Calculated properties

low-k organosilicate glass (SiCOH) with a 2:3 CH3:Si ratio (Si27C18O45H54 supercell), reaction Si-CH3 + HBr → Si-Br + CH4 of one molecule with one Si-CH3 bond, product state for one representative 1.85 Å Si–C bond, attacked Si initially coordinated by 3 O and 1 C, leaving C by 3 H and 1 Si at 108°, 112° and 113° to that bond
functional: r²SCAN+rVV10
remark: the glass is a bond-switching model
distance from the attacked Si to the molecule's Br: 2.21 Å

a-SiN:H ([H] = 20 at.%, cell composition Si44N62H26), reaction Si-H + HBr → Si-Br + H2 of one molecule with one Si-H bond, at one 1.47 Å bond picked for a low transition state, with the attacked Si bonded to 1 H and 3 N, and the leaving H to 1 Si, in the product
functional: r²SCAN+rVV10
remark: the glass is a bond-switching model; the molecule splits at another bond first
distance from the attacked Si to the molecule's Br: 2.22 Å

hydrogenated amorphous silicon carbonitride (SiCN:H) with 39% H (modelled as Si36N22C28H54), reaction Si-H + HBr → Si-Br + H2 of one molecule with one Si-H bond, at one 1.49 Å bond picked for a low product, with the attacked Si bonded to 1 H and 3 N, and the leaving H to 1 Si, in the product
functional: r²SCAN+rVV10
remark: the glass is a bond-switching model
distance from the attacked Si to the molecule's Br: 2.30 Å